At the HSE06 level, an interstitial O2 molecule in amorphous In-Ga-Zn oxide (In:Ga:Zn = 3:1:2) (located by a void, where at net charge 0 it sits as triplet molecular O2, one end forming a 2.45 Å Zn–O bond and the other O free of metal bonds) (remark: a learned potential made the glass; not checked against measurements, and a related check on crystals missed; one site in one model; includes a lasting rearrangement of the glass) shows a trap depth Ec − Et (0/−) of 0.23 eV and a trap depth Ec − Et (−/2−) of 0.26 eV.